Simulation summary

Formula  System  Theory  Remark  Result
the aqueous cleavage of the Sc-O bond of Sc(OH)F(H2O)-OSc(OH)2(H2O) (a cluster model of Sc2O3) by H3PO4  3 further explicit waters, etchant at 1 mol/L, a path on which the metal first binds the new group  ωB97M-V/SMD//B3LYP-D4  this method missed its lab check; includes the metal's uptake of water; the metal may hold too few waters; forms with a further bridge, which can be much lower, were left out  ΔE$_{elec}$ of the reactant complex vs. separated reactants -194.4 kJ mol⁻¹; electronic energy of the Sc–O bond-forming first transition state with respect to the separated reactants -187.4 kJ mol⁻¹; electronic energy of the first intermediate (bond intact, new non-water ligand on the metal) relative to the separated reactants -249.7 kJ mol⁻¹; electronic energy of TS2 (H transfer) relative to the separated reactants -202.3 kJ mol⁻¹; electronic energy, with respect to the isolated reactants, of the second intermediate with the bond unbroken and a new group other than H2O bound to the metal centre -208.5 kJ mol⁻¹; relative electronic energy of TS3 (Sc-O scission, separated reactants set to zero) -201.8 kJ mol⁻¹
reaction in water in which ethaneperoxoic acid oxidizes the germanium cluster model GeH(GeH$_{3}$)(OH)-H at its Ge–H bond  microsolvated by 3 additional waters, 1 mol/L etchant, concerted oxidation  ωB97M-V/SMD//B3LYP-D4  this method missed its lab check  ΔE$_{elec}$ of the reactant complex vs. separated reactants -36.4 kJ mol⁻¹; ΔE$_{elec}$ of the product complex vs. separated reactants -429.3 kJ mol⁻¹